Computed values

With optB88-vdW//rev-vdW-DF2, we obtain for AlH* → Al* + H* on Al-terminated Al3Ta(110) (remark: the same calculation in rev-vdW-DF2 missed its lab check) an intrinsic activation energy of the surface step, from the adsorbed reactant of 0.03 eV.

With HSE06 ΔSCF on r²SCAN geometries, we obtain for an In atom (neighbours O at 2.02, 2.11, 2.11 and 2.19 Å; nearest metal Ga at 3.07 Å; 2.5 Å from the defect) at an O vacancy (charge +2; the missing O was bonded to 3 In; nearest metals In at 2.3 Å, In at 2.5 Å, In at 2.6 Å, In at 2.6 Å and Ga at 3.5 Å) in amorphous In-Ga-O with In:Ga = 3:1 (remark: not checked against measurements; a learned potential made the glass; without the cell's charged background, about 0.2 eV higher per unit of positive charge) an In 3d core-level shift (CLS) from the mean In binding energy in the pristine film of 0.35 eV.

Calculations on an isolated neutral Cu–Cs atom pair (state: lowest found, ratio: interaction energy / unscreened nuclear repulsion energy) with scalar-relativistic r²SCAN (remark: not checked against measurements) yield a screening function of the repulsive pair potential at 0.3 Å of 0.125, a screening function of the repulsive pair potential at 0.35 Å of 0.0979, a screening function of the repulsive pair potential at 0.45 Å of 0.0624, a screening function of the repulsive pair potential at 0.5 Å of 0.0495, a screening function of the repulsive pair potential at 0.6 Å of 0.0327 and a screening function of the repulsive pair potential at 0.7 Å of 0.0225.

With HSE06 on r²SCAN geometries, we obtain for an O atom (bonded to 2 In and 1 Zn; to 2 In, 1 Ga and 1 Zn without the defect; 1.74 Å from the defect) at interstitial H (charge -1; as a hydroxyl; nearest metals In at 2.5 Å, Ga at 2.6 Å, In at 2.8 Å, In at 2.8 Å and Zn at 2.9 Å) in low-density non-crystalline InGaZnO4 (mass density 5.53 g/cm³) (remark: such values missed their lab check; a learned potential made the glass; it may ionize in a larger cell; metals trap two of the electrons, and in HSE06 such forms are almost never as stable as charge +1) a ¹⁷O quadrupolar coupling constant C_Q of 3.50 MHz.